DFT results

| formula | space group | theory | electron effective mass m* [m_e] |
|---|---|---|---|
| Na2HgO2 | I4/mmm | PBE | 0.55 |